| Formula | Space group | Case | Method | Remark | Result |
|---|---|---|---|---|---|
| the reaction MoO2Br2* → MoO2Br* + Br* on Si-terminated Mo3Si(110) precovered with 11.8 O per nm² | - | 1.35 nm² cell | harmonic transition-state theory on rev-vdW-DF2 | this method missed its lab check on clean surfaces' barriers; the layer has a lower arrangement that the search missed; the saddle has no imaginary mode on a rigid slab; the surface itself rearranges; the layer rearranges into a higher form than its reference, and a lower one may exist; any barrier to entering the layer is left out | log10 of the reaction probability per collision from the gas (300 °C, if the layer doesn't block it) 0.0 |
| amorphous In-Ga-Zn-O (In:Ga:Zn = 1:4:1) | - | In atom (bonded to 5 O; 2.44 Å from the defect) at an O vacancy holding one H (charge +1; as H on metal; the missing O was bonded to 1 In and 2 Ga; nearest metals Ga at 1.8 Å, Ga at 1.9 Å, In at 2.4 Å, Ga at 3.2 Å and Ga at 3.5 Å) | r²SCAN | not checked against measurements; a learned potential made the glass; without the cell's charged background, about 0.2 eV higher per unit of positive charge; with the core hole its sign may differ | initial-state In 1s binding-energy shift (relative to its element's mean in the defect-free film) 0.42 eV; initial-state In 1s binding-energy shift (relative to the same atom without the defect) 0.38 eV |
| amorphous In-Zn mixed oxide with a molar In-to-Zn ratio of 2:1 | - | Zn atom (neighbours O at 1.89, 2.00, 2.23 and 2.30 Å; H at 1.74 Å; nearest metal In at 3.11 Å; 1.74 Å from the defect) at an O vacancy holding one H (charge +1; as H on metal; the missing O was bonded to 4 In and 1 Zn; nearest metals Zn at 2.1 Å, In at 2.3 Å, In at 2.3 Å, In at 2.5 Å and In at 2.7 Å) | HSE06 ΔSCF on r2SCAN geometries | not checked against measurements; a learned potential made the glass; without the cell's charged background, about 0.2 eV higher per unit of positive charge | core-level Zn 2p binding-energy shift (relative to its element's mean in the defect-free film) 0.33 eV |
| baddeleyite (ZrO₂) | - | point defect Oᵢ, charge -2, C1 symmetry, atom: the defect's O, with 3 Zr and 4 O as neighbours | PBEsol at r2SCAN's lattice | - | single-atom (Einstein) wavenumber (stiffest axis, with all other atoms held, 72-site cell, one k-point) 538 cm-1 |
| cristobalite-like GeSe₂ | I4̄2d | point defect Cd_Ge | DD-RSH-CAM | - | distance from the Cd atom to its nearest neighbour, Se (charge 0) 2.49 Å; displacement of the Cd atom from the lattice site (charge 0) 1.66 Å; distance from the Cd atom to its nearest neighbour, Se (charge -2) 2.62 Å; displacement of the Cd atom from the lattice site (charge -2) 0.03 Å |
| a 6-atom Co cluster on Si(111), with one CH3 on each top Si atom | - | lowest form found, unreacted with the surface | HSE06+D3(BJ)//r2SCAN+rVV10 | the same calculation in r2SCAN+rVV10 missed its lab check; may include a change of the surface itself; an atom lies within the surface; the lowest form lies wholly beneath the top layer; another search's cluster is lower in this method; a larger cell may hold a lower, longer shape; the program warned about an electronic state | binding energy per atom against isolated adatoms (positive if bound) 0.42 eV; binding energy per atom against free atoms (positive if bound) 2.70 eV; energy to split into adsorbed clusters of 4 and 2 atoms 1.37 eV |
| a-InGaZnO₄ model prepared by cooling at 3 K/ps | - | O atom (neighbours Ga at 1.81 Å (which has 4 O), In at 2.13 Å (6 O), In at 2.20 Å (5 O), In at 2.63 Å (5 O); 2.5 Å from the defect) at an O vacancy (charge 0; the missing O was bonded to 2 In and 1 Ga; nearest metals Ga at 1.5 Å, In at 1.8 Å, In at 2.4 Å, Zn at 3.2 Å and Zn at 3.2 Å), 1 eV broadening, energy scale calibrated to ZnO's measured peak | LAK with a full core hole on r2SCAN geometries | not checked against measurements; a learned potential made the glass | peak cross-section of the O K-edge absorption (1st of 3 peaks) 0.88 Mb; peak cross-section of the O K-edge absorption (2nd of 3 peaks) 0.61 Mb; peak cross-section of the O K-edge absorption (3rd of 3 peaks) 0.39 Mb |
| β-Si3N4(0001) with 6.0 NH2 and 6.0 NH per nm² | - | band of the antisymmetric C-H stretch of CH3 bonded to N (the higher in wavenumber of 2 such; 2 modes per cell) at the reacting site after the step N-Hf(NH2)(NMe2)2* + NH3 → N-Hf(NH2)2(NMe2)* + HNMe2 (earlier: Hf(NMe2)4 binds at N-H and loses NMe2 as HNMe2, then NH3 replaces the grafted group's NMe2 with NH2, releasing HNMe2), 1.5 nm² cell | PBEsol | such values missed their lab check in r2SCAN+rVV10; another conformer than in r2SCAN+rVV10; the product may have lower forms | harmonic wavenumber (intensity-weighted mean) 3007 cm-1 |